[HSE] HfWS2Se2 (P3m1), superlattice with a 1 + 1 repeat: theoretical E_gap = 0.00 eV